When P diffusion along the coincidence interface of Mo(001) with TiN(001) (matched at 8:9 surface cells, rotated by 45°, TiN strained by -0.7% and -0.7%) is calculated with RPBE (remark: the same calculation in r2SCAN missed its lab check; an idealized interface), the migration barrier of the pair of substitutional P and a vacancy on Mo sites (along [010]) is 2.34 eV, the migration barrier of the pair of substitutional P and a vacancy on Mo sites (along [-100]) is 2.34 eV, the migration barrier of the P interstitial or interstitialcy (along [010]) is 1.96 eV and the migration barrier of the P interstitial or interstitialcy (along [-100]) is 1.96 eV.